A (110)-cut slab of Au2Al (thickness ~8 Å, In replacing the outermost Al atoms) was studied in DFT (r2SCAN), where its average DOS within approximately ±0.2 eV of the Fermi level equals 0.347 states/eV per atom.
Within DFT (PBEsol), the (010) surface of MgPd6Ag5 [Cmmm] (18.0-Å-thick slab) is found to have an average DOS within approximately ±0.2 eV of the Fermi level of 0.502 states/eV per atom.
Within DFT-LDA, a (100) film of HfZrMo (about 8 Å thick, with Nb for the outermost Zr) is found to have an average DOS within approximately ±0.2 eV of the Fermi level of 1.190 states/eV per atom.
The (10-10) surface of PdSn [P63/mmc] (14.1-Å-thick slab) was studied in optB88-vdW, where its average DOS within approximately ±0.2 eV of the Fermi level equals 0.540 states/eV per atom.
The (001) surface of ScPd4Au5 [P-1] (18.2-Å-thick slab) was studied in r2SCAN+SOC, where its average DOS within approximately ±0.2 eV of the Fermi level equals 0.327 states/eV per atom.
Within WC, the (100) surface of Cu2InSn [Pmmn] (8.1 Å film) (remark: doubtful) is found to have an average DOS within approximately ±0.2 eV of the Fermi level of 0.471 states/eV per atom.
The (110) surface of Pt4Sn [I4/m] (8.9 Å film) was studied in r2SCAN+SOC, where its average DOS within approximately ±0.2 eV of the Fermi level equals 0.726 states/eV per atom.
The (110) surface of Ba3LaS4 [P2/c] (11.1-Å-thick slab) was studied in vdW-DF3-opt1, where its average DOS within approximately ±0.2 eV of the Fermi level equals 0.337 states/eV per atom.
A (110) film of HfZr2Ag (about 9 Å thick, with Ti for the outermost Zr) was studied in hybrid DFT (HSE06), where its average DOS within approximately ±0.2 eV of the Fermi level equals 0.595 states/eV per atom, its spin polarisation near the Fermi level equals 34.61 % and its largest local spin magnetic moment μ_spin equals 1.480 Bohr magnetons.
The (010) surface of Ti2TaNb3 [P-1] (10.7 Å film) was studied in DFT (PBEsol), where its average DOS within approximately ±0.2 eV of the Fermi level equals 1.457 states/eV per atom.
Within r2SCAN+rVV10, the (100) surface of LaPdNiSb2 [P4/nmm] (9.1-Å-thick slab) is found to have an average DOS within approximately ±0.2 eV of the Fermi level of 0.544 states/eV per atom.
The (101) surface of LaNi4Zn2 [I4/mmm] (11.7-Å-thick slab) was studied in DFT (PBEsol), where its average DOS within approximately ±0.2 eV of the Fermi level equals 0.670 states/eV per atom.
Within DFT (PBEsol), the (11-20) surface of β-USi2 [P6/mmm] (8.0-Å-thick slab) is found to have an average DOS within approximately ±0.2 eV of the Fermi level of 2.098 states/eV per atom, a spin polarisation near the Fermi level of 55.97 % and a largest local spin magnetic moment μ_spin of 1.611 Bohr magnetons.
HfTiNbN3 [P3m1] was studied in BEEF-vdW, where its average DOS within approximately ±0.2 eV of the Fermi level equals 0.394 states/eV per atom.
The (110) surface of ZrW2MoN2 [P4mm] (6.4 Å film) was studied in DFT (PBEsol), where its average DOS within approximately ±0.2 eV of the Fermi level equals 0.728 states/eV per atom.
Within LDA (VWN), the (10-10) surface of PrCd2 [P6/mmm] (8.8-Å-thick slab) is found to have an average DOS within approximately ±0.2 eV of the Fermi level of 3.936 states/eV per atom, a spin polarisation near the Fermi level of 74.52 % and a largest local spin magnetic moment μ_spin of 2.433 Bohr magnetons.
The (100) surface of SrCo2Ga5 [Immm] (7.9-Å-thick slab) was studied in r2SCAN+rVV10, where its average DOS within approximately ±0.2 eV of the Fermi level equals 0.733 states/eV per atom.
Within HISS+SOC, the (100) surface of HfNiGe2 [P4/nmm] (7.6-Å-thick slab) is found to have an average DOS within approximately ±0.2 eV of the Fermi level of 0.393 states/eV per atom.
Within HISS, the (100) surface of NiCu3 [I4/mmm] (5.3-Å-thick slab) is found to have an average DOS within approximately ±0.2 eV of the Fermi level of 0.212 states/eV per atom.
Within hybrid DFT (HSE06), Ta4W2Mo3 [P-3m1] is found to have an average DOS within approximately ±0.2 eV of the Fermi level of 0.535 states/eV per atom.
A (110)-cut slab of NbPd2 (thickness ~9 Å, Ta replacing the outermost Nb atoms) was studied in DFT-LDA, where its average DOS within approximately ±0.2 eV of the Fermi level equals 0.781 states/eV per atom.
The (001) surface of Ti2MoC3 [Pnma] (13.7-Å-thick slab) was studied in DFT (PBEsol), where its average DOS within approximately ±0.2 eV of the Fermi level equals 0.372 states/eV per atom.
Within BEEF-vdW, the (110) surface of Bi3Te2Se2 [C2/m] (12.5-Å-thick slab) is found to have an average DOS within approximately ±0.2 eV of the Fermi level of 0.353 states/eV per atom.
A (101)-cut slab of MoSi2 (thickness ~12 Å, Al replacing the outermost Si atoms) was studied in DFT (PBEsol), where its average DOS within approximately ±0.2 eV of the Fermi level equals 0.763 states/eV per atom.